First-principles data

compound; case; method; remark; result
amorphous In-Ga-Zn-O (In:Ga:Zn = 1:3:2); "O atom (bonded to 1 In, 1 Ga and 1 Zn; 2.95 Å from the defect) at an O vacancy (charge 0; the missing O was bonded to 2 In and 1 Ga; nearest metals In at 1.6 Å, Ga at 1.9 Å, In at 2.0 Å, Ga at 3.2 Å and Ga at 3.2 Å)"; HSE06 on r2SCAN geometries; "such values missed their lab check; a learned potential made the glass"; ¹⁷O quadrupole coupling constant (C_Q) 4.74 MHz
amorphous InGaZnO₄; "Zn atom (neighbours O at 1.97, 2.05 and 2.18 Å; H at 1.72 and 1.77 Å; nearest metal Zn at 2.69 Å; 1.7 Å from the defect) at an O vacancy holding two H (charge 0; as two H on metals; the missing O was bonded to 1 Ga and 3 Zn; nearest metals Zn at 1.7 Å, Zn at 1.9 Å, Zn at 2.5 Å, Ga at 3.1 Å and In at 3.4 Å)"; LAK on r2SCAN geometries; "such values missed their lab check; a learned potential made the glass; the sign means little, as η is near 1"; "⁶⁷Zn quadrupolar coupling constant C_Q -11.3 MHz; asymmetry parameter η of the electric field gradient tensor 0.98"
antipolar Pbca-HfO₂ with 6.25% of the host cations replaced by cerium; epitaxially strained to the (111) plane of the polar phase at 0% biaxial strain, in its own lowest-energy orientation, single Hf₃₀Ce₂O₆₄ SQS; r2SCAN+rVV10; not checked against measurements; total energy difference with respect to the Pca2_1 ferroelectric film -14.3 meV per formula unit
gas-phase AsH(SiH₃) fragmenting into As(SiH₃) and atomic hydrogen; -; r2SCAN-D4//ωB97X-D3(BJ); not checked against measurements; D_0 2.92 eV